Simulation summary

When CaRhAs2 (P4/nmm) is calculated with r2SCAN meta-GGA, the nearest neighbours (Rh–As) is 2.45 Å, the nearest neighbours (As–As) is 2.83 Å and the nearest neighbours (Ca–As) is 3.01 Å.

We ran r2SCAN meta-GGA on Ac2GaSi (P21/m) and found that its nearest neighbours (Ga–Si) is 2.61 Å and its nearest neighbours (Ac–Si) is 3.30 Å.

We ran r2SCAN+rVV10 on C12H26Cl2N6O12Pd (P-1) and found that its nearest neighbours (N–H) is 1.02 Å, its nearest neighbours (H–C) is 1.09 Å, its nearest neighbours (N–O) is 1.22 Å, its nearest neighbours (O–Cl) is 1.44 Å, its nearest neighbours (C–C) is 1.51 Å and its nearest neighbours (N–Pd) is 2.04 Å.

When Sr2UHfP4 (P2/m) is calculated with r2SCAN meta-GGA, the nearest neighbours (Hf–P) is 2.68 Å, the nearest neighbours (U–P) is 2.78 Å and the nearest neighbours (Sr–P) is 3.02 Å.

When MnPd6Ag5 (Cmmm) is calculated with r2SCAN meta-GGA, the nearest neighbours (Mn–Pd) is 2.75 Å and the nearest neighbours (Pd–Ag) is 2.76 Å.

We ran r2SCAN meta-GGA on Ca2PdGe (Amm2) and found that its nearest neighbours (Pd–Ge) is 2.48 Å, its nearest neighbours (Ca–Ge) is 2.98 Å and its nearest neighbours (Ca–Pd) is 2.99 Å.

We ran r2SCAN meta-GGA on GaS (Pnnm) and found that its nearest neighbours (Ga–S) is 2.32 Å.

When Cs3UPu2Se6 (C2/m) is calculated with r2SCAN+rVV10, the nearest neighbours (U–Se) is 2.94 Å, the nearest neighbours (Pu–Se) is 2.95 Å and the nearest neighbours (Cs–Se) is 3.59 Å.

We ran r2SCAN+rVV10 on RbLi2YCl6 (R-3) and found that its nearest neighbours (Li–Cl) is 2.53 Å, its nearest neighbours (Y–Cl) is 2.63 Å and its nearest neighbours (Rb–Cl) is 3.26 Å.

When Mo3PdN (Pm-3m) is calculated with r2SCAN meta-GGA, the nearest neighbours (Mo–N) is 2.04 Å and the nearest neighbours (Mo–Pd) is 2.89 Å.

We ran r2SCAN meta-GGA on Na4FeO4 (P-1) and found that its nearest neighbours (Fe–O) is 1.78 Å and its nearest neighbours (Na–O) is 2.28 Å.

We ran r2SCAN meta-GGA on MoAlSi (P3212) and found that its nearest neighbours (Al–Si) is 2.57 Å and its nearest neighbours (Mo–Si) is 2.58 Å.

We ran r2SCAN+rVV10 on ordered CsBr0.4Cl0.6 (C2/m) and found that its nearest neighbours (Cs–Cl) is 3.31 Å and its nearest neighbours (Cs–Br) is 3.70 Å.

We ran r2SCAN+U on CuGaRhO4 (Imma) and found that its nearest neighbours (Cu–O) is 1.95 Å, its nearest neighbours (Ga–O) is 1.97 Å and its nearest neighbours (Rh–O) is 2.03 Å.

We ran r2SCAN meta-GGA on Ru6ZnAl5 (Immm) and found that its nearest neighbours (Ru–Al) is 2.58 Å and its nearest neighbours (Ru–Zn) is 2.58 Å.

We ran r2SCAN meta-GGA on Sc2IrPdGa4 (Amm2) and found that its nearest neighbours (Ir–Ga) is 2.54 Å, its nearest neighbours (Pd–Ga) is 2.54 Å, its nearest neighbours (Sc–Ir) is 2.80 Å and its nearest neighbours (Sc–Pd) is 2.80 Å.

We ran r2SCAN meta-GGA on BaCu5GaP2 (P4/mmm) and found that its nearest neighbours (Cu–P) is 2.30 Å, its nearest neighbours (Cu–Cu) is 2.55 Å, its nearest neighbours (Cu–Ga) is 2.55 Å and its nearest neighbours (Ba–P) is 3.38 Å.

We ran r2SCAN meta-GGA on ordered MgIn0.5Ga0.5 (Fm-3m) and found that its nearest neighbours (Mg–Ga) is 3.00 Å and its nearest neighbours (Mg–In) is 3.00 Å.

When YCoGa4 (Cmcm) is calculated with r2SCAN meta-GGA, the nearest neighbours (Co–Ga) is 2.30 Å, the nearest neighbours (Ga–Ga) is 2.55 Å and the nearest neighbours (Y–Ga) is 2.97 Å.

When CuInTe2 (Pmn21) is calculated with r2SCAN+rVV10, the nearest neighbours (Cu–Te) is 2.56 Å and the nearest neighbours (In–Te) is 2.74 Å.

We ran r2SCAN meta-GGA on CrAsS (Pca21) and found that its nearest neighbours (As–S) is 2.30 Å and its nearest neighbours (Cr–S) is 2.44 Å.

When SrLaZn10 (Pmmm) is calculated with r2SCAN meta-GGA, the nearest neighbours (Zn–Zn) is 2.61 Å, the nearest neighbours (Sr–Zn) is 3.12 Å and the nearest neighbours (La–Zn) is 3.16 Å.

We ran r2SCAN+rVV10 on Cs4InSbCl12 (P4/mmm) and found that its nearest neighbours (Sb–Cl) is 2.39 Å, its nearest neighbours (In–Cl) is 2.53 Å and its nearest neighbours (Cs–Cl) is 3.49 Å.

We ran r2SCAN meta-GGA on BaMg6Zn3 (P21/m) and found that its nearest neighbours (Mg–Zn) is 2.73 Å, its nearest neighbours (Zn–Zn) is 2.73 Å and its nearest neighbours (Ba–Zn) is 3.24 Å.

When HgTiVI6 (P312) is calculated with r2SCAN+U+rVV10, the nearest neighbours (Ti–I) is 2.77 Å, the nearest neighbours (V–I) is 2.83 Å and the nearest neighbours (Hg–I) is 3.53 Å.

We ran r2SCAN meta-GGA on Ba4Ca5 (I4/mmm) and found that its nearest neighbours (Ca–Ca) is 3.98 Å and its nearest neighbours (Ba–Ca) is 4.13 Å.

We ran r2SCAN meta-GGA on CaHfZrIr2 (I-4m2) and found that its nearest neighbours (Ir–Ir) is 2.57 Å, its nearest neighbours (Hf–Ir) is 2.68 Å, its nearest neighbours (Zr–Ir) is 2.68 Å and its nearest neighbours (Ca–Ir) is 3.42 Å.

We ran r2SCAN meta-GGA on CsCuHgF6 (Imma) and found that its nearest neighbours (Cu–F) is 1.88 Å, its nearest neighbours (Hg–F) is 2.20 Å and its nearest neighbours (Cs–F) is 3.05 Å.

We ran r2SCAN meta-GGA on Eu(OH)2·H2O (P21/m) and found that its nearest neighbours (O–H) is 0.96 Å and its nearest neighbours (Eu–O) is 2.51 Å.

We ran r2SCAN meta-GGA on Mg3(BO3)2 (R-3c) and found that its nearest neighbours (B–O) is 1.37 Å and its nearest neighbours (Mg–O) is 2.07 Å.

We ran r2SCAN meta-GGA on Ba2Zn(PO4)2 (C2/m) and found that its nearest neighbours (P–O) is 1.52 Å, its nearest neighbours (Zn–O) is 1.99 Å and its nearest neighbours (Ba–O) is 2.64 Å.

When YNi4Sb2 (P42/mnm) is calculated with r2SCAN meta-GGA, the nearest neighbours (Ni–Ni) is 2.48 Å, the nearest neighbours (Ni–Sb) is 2.53 Å and the nearest neighbours (Y–Sb) is 2.99 Å.